{"compound": "Ta4Ir5", "space_group": "I4/mmm, no. 139", "system": "(3 0 1) slab", "method": "DFT (r2SCAN)", "surface energy [J/m2]": 2.50}